First-principles data

At the DD-r²SCAN level, a magnesium–silicon defect pair (Mg$_{Si}$–Si$_{C}$) in 4H-SiC (on the hexagonal site of Si and the quasi-cubic site of C, net spin 1 μB at charge +1 and 0 μB at charge 0, in a metastable form at charge 0) (remark: it has rearranged away from the named sites; one charge is never the lowest (negative U); other motions may carry the capture; such barriers missed their lab check, and real ones can be far lower) shows a Marcus barrier height for hole trapping at the defect with charge 0 of 0.04 eV. At the r2SCAN meta-GGA level, a native oxygen interstitial (O$_{i}$) in monoclinic ZrO$_{2}$ in P2$_{1}$/c, #14 (net spin 0 μB at charge 0 and 1 μB at charge -1) (remark: a lower electronic state was found; one charge is never the lowest (negative U); one vibration describes it poorly; the host also self-traps holes; from an extrapolated curve; such barriers missed their lab check, and real ones can be far lower) shows a Marcus barrier height for hole trapping at the defect with charge -1 of 0.05 eV. At the HSE06 hybrid DFT level, a substitutional vanadium impurity at the gallium site in 3C-GaP (net spin 2 μB at charge 0 and 3 μB at charge -1) (remark: such barriers missed their lab check, and real ones can be far lower) shows a Marcus electron-capture barrier, q = 0 of 0.28 eV. According to HISS, an oxygen–vacancy defect pair (O$_{As}$–V$_{As}$) in zinc blende GaAs in F$\bar{4}$3m, #216 (net spin 1 μB at charge -1 and 0 μB at charge -2, in a metastable form at charge -1) (remark: one charge is never the lowest (negative U); the same atoms are lower as another defect; one vibration describes it poorly; the carrier moves to other atoms on the way, and a lower barrier may exist; such barriers missed their lab check, and real ones can be far lower) has a Marcus barrier height for hole trapping at the defect with charge -2 of 0.21 eV. At the HISS level, a calcium–fluorine defect pair (Ca$_{Hf}$–F$_{i}$) in monoclinic HfO$_{2}$ in P2$_{1}$/c, #14 (net spin 1 μB at charge -2 and 0 μB at charge -3, in a metastable form at charge -3) (remark: one charge is never the lowest (negative U); the host also self-traps holes; such barriers missed their lab check, and real ones can be far lower) shows a Marcus barrier height for hole trapping at the defect with charge -3 of 0.17 eV. According to HISS, a zinc–copper defect pair (Zn$_{Si}$–Cu$_{i}$) in diamond cubic Si (net spin 2 μB at charge +1 and 1 μB at charge 0) (remark: the spin is unsure; such barriers missed their lab check, and real ones can be far lower) has a Marcus electron-capture barrier, q = +1 of 2.22 eV and a Marcus barrier height for hole trapping at the defect with charge 0 of 0.00 eV. According to HISS, a vacancy–vacancy defect pair (V$_{O}$–V$_{O}$) in HfZrO$_{4}$ in Pc, #7 (on the O site with 2 Hf + 1 Zr neighbours at a mean 2.11 Å and the O site with 2 Hf + 2 Zr neighbours at a mean 2.19 Å, net spin 0 μB at charge +2 and 1 μB at charge +1) (remark: a lower electronic state was found; the host also self-traps holes; such barriers missed their lab check, and real ones can be far lower) has a Marcus barrier height for hole trapping at the defect with charge +1 of 1.96 eV. At the r2SCAN meta-GGA level, a substitutional bismuth impurity at the gallium site (Bi$_{Ga}$) in β-Ga$_{2}$O$_{3}$ (on the Ga site with 6 O neighbours at a mean 2.00 Å, net spin 0 μB at charge +2 and 1 μB at charge +1) (remark: such barriers missed their lab check, and real ones can be far lower) shows a Marcus electron-capture barrier, q = +2 of 0.17 eV.